First-principles data

am-InGaZnO4, H atom (neighbours Ga at 1.63 Å (which has 3 O), Zn at 1.83 Å (4 O); nearest O at 2.58 and 2.66 Å) at an O vacancy holding two H (charge +2; as one H on metal and a hydroxyl; the missing O was bonded to 1 In, 1 Ga and 1 Zn; nearest metals Zn at 1.9 Å, Ga at 2.0 Å, In at 2.5 Å, Ga at 2.7 Å and Ga at 3.1 Å); r2SCAN meta-GGA (remark: such values missed their lab check, which had only other elements; a learned potential made the glass); quadrupole coupling C_Q of ²H: 0.055 MHz; field-gradient asymmetry η: 0.53